Simulation summary

Q: What does hybrid DFT (HSE06) give for BaNi2Ga2 (space group I4/mmm)?
A: The theoretical bandgap is 0.00 eV.

Task: estimate the HSEsol result for a slab model of the (100) surface of CaPd4In2 (about 12 Å thick, orientation given in the ordered crystal's axes, with strontium in place of the outermost calcium).
Answer: theoretical bandgap 0.00 eV